| Crystal | Symmetry | Case | Theory | Surface energy σ [J/m²] |
|---|---|---|---|---|
| B₂NP | R3m, #160 | (11-20) surface, d_slab = 8.7 Å | PET-OMAD-S (machine-learned potential) | 0.71 |
| CoNiGeSi | Pmn2₁, #31 | (010) surface, d_slab = 5.3 Å | PBE | 1.96 |